First-principles data

DFT (LDA) gives LiScZr2O6 [R3] a me* of 2.04 mₑ.